Simulation summary

1. hydroxylated ($\bar{1}$11) surface of monoclinic ZrO$_2$ with 4.5 bridging OH groups per nm², band of the umbrella of CH3 bonded to Si (3 modes per cell) at the reacting site after the step O-H* + SiMe3(NMe2) → O-SiMe3* + HNMe2, cell area 1.3 nm²: GGA-PBEsol (remark: not checked against measurements; the product may have lower forms; rough, from few k-points) in-plane IR intensity per cell (x + y) 86 km/mol
2. glassy Zr$_2$Al$_2$O$_7$, one H2O molecule, site of lowest insertion energy in one supercell, nearest atom of the unperturbed glass 2.06 Å from its center, tightest contact H–O 1.32 Å: rev-vdW-DF2 on r2SCAN+rVV10 geometries (remark: not checked against measurements; a learned potential made the glass; bonds of the glass change; for the intact gas, which may also react with the glass) solution energy (relative to the free gas, negative if bound) -0.47 eV
3. aqueous cleavage of the Si-N bond of Si(NH2)3-NHSiH3 (a cluster model of silicon nitride) by water (helped by NH4⁺), microsolvated by 3 extra waters, 1 mol/L etchant, associative route: ωB97M-V/C-PCM//B3LYP-D4 (remark: this method missed its lab check; the change with temperature is unreliable; probably overstates the barrier, as another protonated group would leave first; ωB97M-V's Si-N barriers are far below those from measured etch rates) log10 of the pseudo-first-order Eyring rate constant per bond in s⁻¹ at 80 °C and 1 mol/L etchant 4.2
4. NiSi in Pnma, free-standing 1.17 nm thick (010) film, 7 atomic layers, 300 K, current along [100], by projection on atomic spheres: r²SCAN fraction of the ballistic conductance carried by layer 1 from the top (Ni/Si) 18.2 %, fraction of the ballistic conductance carried by layer 2 from the top (Ni/Si) 13.1 %, fraction of the ballistic conductance carried by layer 3 from the top (Ni/Si) 12.5 %, fraction of the ballistic conductance carried by layer 4 from the top (Ni/Si) 12.4 %
5. a-InGaZnO$_4$ obtained at a quenching rate of 270 K ps⁻¹, In atom (with a share of the trapped electrons; neighbours O at 2.14, 2.23, 2.24, 2.38 and 2.63 Å; nearest metal In at 2.80 Å; 5.23 Å from the defect) at an O vacancy holding one H (charge -1; as H on metal; the missing O was bonded to 2 In and 2 Ga; nearest metals Ga at 1.8 Å, Ga at 2.3 Å, In at 2.5 Å, Zn at 3.4 Å and In at 3.5 Å): HSE06 ΔSCF on r2SCAN geometries (remark: not checked against measurements; a learned potential made the glass; the structure isn't a minimum in HSE06; it may ionize in a larger cell; metals trap two of the electrons, and in HSE06 such forms are almost never as stable as charge +1; includes a lasting rearrangement of the glass; without the cell's charged background, about 0.2 eV higher per unit of positive charge) indium 3d core-level binding energy minus its mean value in the film without defects -0.20 eV
6. Al_5 cluster on monolayer WSe$_2$, prior to any reaction with the substrate: r2SCAN+rVV10 (remark: this method missed its lab check; the program warned about an electronic state) energy of the heaped or upright form less the flat-lying form -0.10 eV
7. m-HfO$_2$, defect pair of N on the O site and Ba on the Hf site (N$_{\mathrm{O}}$–Ba$_{\mathrm{Hf}}$), charge state +2, 3-fold coordinated O site, C1 symmetry: PBEsol at r2SCAN's lattice average distance between the defect N atom and 2 neighboring O atoms 1.361 Å
8. cleavage reaction N$_2$H$_4$(a) → 2 NH$_2$(a) on the NH-covered Ir(111) facet (7.8 NH per square nanometre), surface cell area 1.03 nm²: r2SCAN+rVV10//rev-vdW-DF2 (remark: the same calculation in rev-vdW-DF2 missed its lab check on clean surfaces' barriers; the barrier may be too high, as the path starts above the reactants' lowest state; the layer rearranges into a higher form than its reference, and a lower one may exist) transition-state energy relative to the separately adsorbed products 1.37 eV, TS energy shift, covered minus clean surface, gas-referenced 1.21 eV